Calculated properties

rev-vdW-DF2 predicts that the reaction (Cp)* → cyclo[CCHCHCHCH]* + H* on Mo(110) (remark: not checked against measurements) has a ΔrE for separately adsorbed species of -0.31 eV.